a Si dangling bond (backed by two N and one O) near the interface of SiO2 on Si3N4, 0.7 Å into the amorphous Si3N4 from interface 2
functional: HSE06 hybrid DFT
remark: one site in one model; its depth differs with its charge; this method missed its lab check
(+1/0) charge transition level above the a-Si3N4 VBM: 2.04 eV